Simulation summary

- gaseous ClF3, name: chlorine trifluoride: ωB97M-V//ωB97X-D3(BJ) energy change of the cation on relaxation from the neutral geometry -0.43 eV, change in anion energy upon geometry optimization from the neutral structure -2.32 eV
- a-Al2O3 (7.2 OH/nm²), reaction O-H* + Mo(NMe2)4 → O-Mo(NMe2)3* + HNMe2 (Mo(NMe2)4 = tetrakis(dimethylamido)molybdenum) at a full inhibitor layer of aniline (bound by aniline + OH* → C6H6N* + H2O; 4.5 per nm²), less one molecule per cell,, A = 1.11 nm², P = 10 Pa: transition-state theory on optB88-vdW//r²SCAN+rVV10 (remark: not checked against measurements; from a constrained structure, not a true saddle; one patch of a glass that a learned potential made; the slab has a lower form; with estimated vibrations) base-10 logarithm of the unimolecular rate constant from the adsorbed state in s⁻¹ at 250 °C -40.4
- zircon-type ZrSiO4, Sb-for-Zr substitution (Sb_Zr), growth conditions chosen to minimise the dopant's formation energy, chemical potentials of -2.29 eV (Sb) and -9.29 eV (Zr) referenced to the elements: r²SCAN with HSE06 band edges (remark: not checked against measurements) defect formation energy at the valence band maximum (q = +1) -1.28 eV, defect formation energy at the valence band maximum (q = -1) 5.11 eV, defect formation energy E^f for a mid-gap Fermi level 1.89 eV
- Si4O5N2 film on the Si(001) substrate, Si dangling bond (backed by two N and one O) with added F (charge 0; 4.1 Å into the amorphous Si4O5N2 from the interface; nearest its centre are F at 0.8 Å, Si at 0.8 Å and O at 1.9 Å) in a stack: PBEsol on HSE06 geometries (remark: atoms' shifts narrowly missed their lab check; one small model of the interface) defect-induced initial-state ΔEB(Si 2p) for one atom at a distance of 0.8 Å from the defect center 0.78 eV, defect-induced initial-state ΔEB(O 1s) for one atom at a distance of 1.9 Å from the defect center 0.17 eV, defect-induced ΔEB(N 1s) (initial state, averaged over 2 atoms 2.1 Å from the defect center) 0.15 eV, defect-induced initial-state ΔEB(Si 2p) for one atom at a distance of 2.6 Å from the defect center 0.12 eV, defect-induced initial-state ΔEB(N 1s) for one atom at a distance of 2.8 Å from the defect center -0.04 eV, defect-induced initial-state ΔEB(O 1s) for one atom at a distance of 2.8 Å from the defect center -0.14 eV
- SiO2 (space group P3_121), α-quartz structure, (11-20)[0001] shear, all other stress components relaxed: r2SCAN (remark: the indices depend on the axes' setting, which may be turned 180° about c from the usual one) lowest zone-center optical phonon frequency at 9.6% shear strain (negative if imaginary) 2.01 THz
- polar orthorhombic (Pca21) HfO2 with Ce on 18.8% of the cation sites, stress-free, one quasi-random Hf26Ce6O64 cell, single domain, axis 1 the long one and 3 along the polarization as counted from fluorite: r2SCAN (remark: not checked against measurements) d33 -2.0 pm/V, d31 -3.4 pm/V, d32 -1.5 pm/V, d15 -2.4 pm/V, d24 7.6 pm/V, effective d33,f of a film clamped by its substrate, along c -3.50 pm/V
- the gas-phase dissociative electron attachment e⁻ + SnHF2 → SnF2⁻ + H: CCSD(T)//ωB97X-D3(BJ) (remark: not checked against measurements) thermochemical threshold Eth(0 K) -0.28 eV
- an isolated pair of neutral Ca and I atoms, lowest electronic state found, classical scattering by the repulsive part of the potential, by centre-of-mass energy: scalar-relativistic LDA (remark: not checked against measurements) diffusion cross-section Q⁽¹⁾ at E = 100 eV 5.01 Å², diffusion cross-section Q⁽¹⁾ at E = 300 eV 2.95 Å², diffusion cross-section Q⁽¹⁾ at E = 1000 eV 1.46 Å², diffusion cross-section Q⁽¹⁾ at E = 3000 eV 0.725 Å²
- MoF5 adsorbed on Si-terminated hexagonal MoSi2(10-11): rev-vdW-DF2 (remark: the surface itself rearranges) shortest interfacial Mo–Si bond, adsorbate Mo to surface Si 2.52 Å, shortest Mo-Mo bond length at the adsorbate/surface interface 2.96 Å, shortest interfacial F–Si bond, adsorbate F to surface Si 1.72 Å, shortest interfacial F–Mo bond, adsorbate F to surface Mo 2.19 Å, max. Mo-F bond length (adsorbate) 2.28 Å
- t-Hf0.5Zr0.5O2 (101) slab in vacuum (P42/nmc, 4 cation layers), orientation given in the axes of a 3.6 × 3.6 × 5.2 Å cell, Hf planes alternating with Zr planes, both faces clean: one-shot HSE06 on r²SCAN+rVV10 orbitals and geometries (remark: this method missed its lab check; the k-mesh can miss a band edge) ionization energy from the bulk VBM at the surface with the higher vacuum level 8.36 eV, ionization energy from the bulk VBM at the surface with the lower vacuum level 8.34 eV
- a shorted capacitor of polar (Pca21) Hf0.5Zr0.5O2 (001) between B-ended ZrB2(0001) electrodes, 8 cation planes thick, ordered alloy, AlB2-type ZrB2 strained to fit the film, abrupt single-domain model, polarization counted from cubic fluorite: r²SCAN+rVV10 (remark: not checked against measurements) electric field across the film thickness (negative when opposing the polarisation) 2.2 MV/cm
- [MoOF3(OH)(H2O)] in aqueous solution, octahedral coordination, spin singlet: ωB97M-V/SMD//B3LYP-D4 with 12 explicit outer waters (remark: a species often fell apart among outer waters) net intrinsic atomic orbital charge of the outer-sphere water molecules 0.27 e
- the gas-phase reaction Cu(hfac)2(py) → Cu(hfac)2 + pyridine, hfac: hexafluoroacetylacetonato, py: pyridine: PBE0-D3(BJ) Cu-N internuclear distance to the outgoing ligand in the undissociated reactant 2.011 Å, Σ(Wiberg-Mayer bond orders) to the leaving ligand 0.29, relaxed bond force constant k_relaxed for the bond that dissociates 110 N/m, Bader fragment charge of the leaving ligand before dissociation 0.18 e, electronic dissociation energy to unrelaxed fragments 158 kJ/mol
- isolated neutral H–Ta atom pair, lowest state found, impact parameter b = 0, vs. Ecm: scalar-relativistic PBE0 (remark: not checked against measurements; lacks spin-orbit coupling, which matters here) apsis of the collision at 1 eV 1.226 Å, apsis of the collision at 3 eV 1.140 Å, apsis of the collision at 10 eV 0.968 Å, apsis of the collision at 30 eV 0.764 Å, apsis of the collision at 100 eV 0.542 Å
- InGaZnO4 with an amorphous structure, Ga atom (bonded to 4 O; 3.57 Å from the defect) at an O vacancy holding two H (charge +2; as one H on metal and a hydroxyl; the missing O was bonded to 3 In and 1 Zn; nearest metals In at 1.8 Å, Zn at 2.0 Å, In at 2.4 Å, In at 2.6 Å and Ga at 3.5 Å): r2SCAN (remark: such values missed their lab check; a learned potential made the glass; includes a lasting rearrangement of the glass) ⁷¹Ga quadrupolar coupling constant C_Q -12.9 MHz, quadrupolar asymmetry parameter ηQ 0.35
- clean Mo(110), C atom (in C2H2; bonded to H and C, and to 3 Mo of the surface; one of 2 alike) of reacted C2H4 (split into C2H2 (on Mo) and 2 × H (on Mo)), surface concentration Γ = 0.89 nm⁻²: RPBE ΔSCF on r²SCAN+rVV10 geometries (remark: not checked against measurements; other products may be lower) vacuum-referenced C 1s binding-energy shift (work function of the adsorbate-free surface added) vs. gas-phase C2H4 (C bonded to 2 H and C) -2.65 eV
- clean C54-TiSi2(001), reaction Ru(tmm)(CO)3 → Ru(tmm)(CO)2* + CO* (Ru(tmm)(CO)3 = tricarbonyl(trimethylenemethane)ruthenium) at a full inhibitor layer of butylphosphonic acid (bound by BuPO3H2 → PC4H10O3* + H*; 3.8 per nm²), less one molecule per cell,, A = 1.57 nm², P = 10 Pa: transition-state theory on rev-vdW-DF2//r²SCAN+rVV10 (remark: not checked against measurements; a surface atom is drawn up, over an unknown barrier; from a constrained structure, not a true saddle; the product can fall back, so it assumes a further step that takes 1 s; the slab has a lower form; with estimated vibrations) log10 of the site-normalised net rate (s⁻¹) at 150 °C, parallel reactions not considered -19.8, log10 of the site-normalised net rate (s⁻¹) at 250 °C, parallel reactions not considered -18.9, log10 of the site-normalised net rate (s⁻¹) at 350 °C, parallel reactions not considered -18.3
- gaseous Ni(EtCp)F⁻, doublet, anion of: (ethylcyclopentadienyl)fluoronickel: ωB97X-D3(BJ) shortest Ni–C bond length (central atom to ligand) 2.050 Å, longest centre–ligand distance r_max(Ni–C) 2.664 Å, R_Ni–F 1.845 Å, EtCp-Ni-F angle 156 degrees
- oxidative attack of H2O2 on the Ge–Si bond of the GeH(OH)2–SiH3 cluster model of SiGe in water, 3 additional explicit water molecules, 1 M etchant, stepwise oxidation, alternative to the lowest pathway found: LC-ωPBE-D3(BJ)/SMD//B3LYP-D4 (remark: this method missed its lab check; rough, as a constrained structure stands in for a saddle; ωB97M-V's barriers for Ge and SiGe are far above those from measured etch rates) ΔG‡(25 °C, largest rise from reactants or any earlier minimum) 118.9 kJ/mol
- charge-compensated Al/Y co-doped polar orthorhombic ZrO2 (Pca2_1) with Al on 3.12% and Y on 3.12% of cation sites and vacancies on 1.56% of O sites, σ = 0, Zr30AlYO63 SQS (one configuration), lowest path found for P reversal of 32 f.u., no constraint on the path: r²SCAN+rVV10 VTS per cation 34.10 Å^3, calculated band gap Eg (at the transition state) 4.35 eV
- the gas-phase dissociative ionization e⁻ + PtF3 → PtF2⁺ + F + 2 e⁻: PBE0-D3(BJ)//ωB97X-D3(BJ) (remark: not checked against measurements) thermochemical threshold Eth(0 K) 13.56 eV
- GaMe3 adsorbed on bare Ni(111), coverage 1.20 per nm², reacted: split into GaCH3 (on Ni) and 2 × CH3 (on Ni), 2 Ga-C bonds opened: r²SCAN+rVV10 net Bader charge of the original adsorbate species -0.37 e, ΔΦ_ads -1.01 eV, unsigned net spin moment of the adsorbate by Hirshfeld population analysis 0.07 Bohr magnetons
- isolated neutral Mn–Tl atom pair, lowest electronic state found, relative to the separated-atom limit: scalar-relativistic ωB97M-V (remark: not checked against measurements; lacks spin-orbit coupling, which matters here) pair potential V(r) at r = 1.6 Å 17.02 eV, pair potential V(r) at r = 1.8 Å 7.607 eV, pair potential V(r) at r = 2 Å 3.334 eV, pair potential V(r) at r = 2.2 Å 1.219 eV, pair potential V(r) at r = 2.4 Å 0.244 eV, pair potential V(r) at r = 2.6 Å -0.174 eV
- NiSi (space group Pnma), Ag diffusion via vacancies, Ni sublattice, paired with V_Ni, lattice parameters b < a < c, rich limits at the elemental references or the onset of spontaneous vacancy formation, other compounds not considered: r2SCAN (remark: this method missed its lab check; an upper bound; diffusion in real samples may be far faster) Ni-rich activation energy for diffusion via equilibrium vacancies 4.47 eV, Si-rich activation energy for diffusion via equilibrium vacancies 3.52 eV
- clean CoSi2(111) with the surface stacking sequence Si/Co/Si, C atom (bonded to 3 H and N; one of 6 alike) of intact adsorbed SiH(NMe2)3, surface concentration Γ = 0.91 nm⁻²: r²SCAN ΔSCF on r²SCAN+rVV10 geometries (remark: its lab check passed, but had no case like this; at best metastable, as a reacted form is lower; the hole is probably overscreened in this small cell) C 1s core-level binding energy relative to EF (calibrated against one experimental peak) 286.11 eV
- amorphous oxide with a metal composition of In:Ga:Zn = 1:4:1, Ga atom (bonded to 5 O; to 4 O without the defect; 3.82 Å from the defect) at an O vacancy holding one H (charge -1; as H on metal; the missing O was bonded to 1 In and 2 Ga; nearest metals Ga at 1.4 Å, In at 1.9 Å, Ga at 2.1 Å, In at 3.4 Å and Ga at 3.5 Å): HSE06 on r²SCAN geometries (remark: such values missed their lab check; a learned potential made the glass; metals trap two of the electrons, and in HSE06 such forms are almost never as stable as charge +1; the sign means little, as η is near 1) ⁷¹Ga quadrupolar coupling constant C_Q -10.9 MHz
- gaseous BH(OMe)2⁺, doublet, cation of: dimethoxyborane: ωB97X-D3(BJ) boron–hydrogen distance (centre to ligand) 1.187 Å, shortest B–O bond length (central atom to ligand) 1.306 Å, longest centre–ligand distance r_max(B–O) 1.481 Å, smallest hydrogen–boron–oxygen angle 113 °, ∠(H–B–O)_max 133 °, θ_O-B-O 113 °
- bare β-Ga2O3(010), surface Ga atom (bonded to 4 O; 0.7 Å below the adsorbate-free surface's top heavy atom) beside reacted EtSH (split into C2H5S (on Ga) and H (on O)), coverage 0.73 per nm²: PBEsol ΔSCF on r²SCAN+rVV10 geometries (remark: its lab check passed, but had no case like this; the surface is metastable, as it has a lower form; other products may be lower) XPS chemical shift of Ga 2p3/2 from the substrate component 0.94 eV
- isolated neutral Mg–P atom pair, lowest electronic state found, relative to the separated-atom limit: scalar-relativistic MP2 (remark: not checked against measurements) pair potential V(r) at r = 0.9 Å 70.32 eV, pair potential V(r) at r = 1 Å 47.99 eV, pair potential V(r) at r = 1.1 Å 33.86 eV, pair potential V(r) at r = 1.2 Å 24.38 eV, pair potential V(r) at r = 1.3 Å 17.66 eV, pair potential V(r) at r = 1.4 Å 12.72 eV
- gas-phase dissociative ionization e⁻ + SiMeI2 → SiMeI⁺ + I + 2 e⁻: CCSD(T)//ωB97X-D3(BJ) (remark: not checked against measurements) thermochemical threshold Eth(0 K) 10.14 eV
- MgO (space group Fm-3m), interstitial Li, charge +1, no free-carrier scattering, 1e20 defects/cm³: HSE06 (partly with r²SCAN force constants) + T-matrix and Boltzmann transport (remark: the same calculation in r2SCAN missed its lab check on dopants that give free carriers; the defect's scattering is probably a little low) average phonon-defect scattering rate at 2 THz 3.6 ns⁻¹, average phonon-defect scattering rate at 3 THz 21 ns⁻¹, average phonon-defect scattering rate at 4 THz 62 ns⁻¹, average phonon-defect scattering rate at 6 THz 120 ns⁻¹, average phonon-defect scattering rate at 8 THz 140 ns⁻¹, average phonon-defect scattering rate at 12 THz 190 ns⁻¹
- AlN(0001) with 0.75 F per top-layer Al atom, surface F atom (bonded to Al, and to Al of the adsorbate; level with the adsorbate-free surface's top heavy atom; one of 2 alike) beside reacted AlCl3 (split into AlCl2 (on Al and F) and Cl (on Al)), surface concentration Γ = 1.00 nm⁻²: r²SCAN on r²SCAN+rVV10 geometries (remark: the slab has an unscreened polarization field; other products may be lower) ground-state partial charge on F from Bader analysis -0.89 e, Bader charge on F in the core-hole state, including the charge of the hole -0.08 e, difference between the highest and lowest initial-state F 1s shifts of like atoms 0.06 eV